First-principles data

Within r2SCAN+rVV10, the reaction MoO2Cl2 → MoO2Cl* + Cl* (dissociative adsorption) on bare Ge(100), with buckled dimers (p(2×2)) (1.28 nm² cell) is found to have a Mo-Ge distance at the transition state (a bond that the reaction forms) of 2.59 Å, a Cl-Ge distance at the transition state (a bond that the reaction forms) of 2.40 Å, a Mo-Cl distance at the transition state (a bond that the reaction breaks) of 2.72 Å and a lower bound on the transition state's imaginary frequency of 59 cm-1.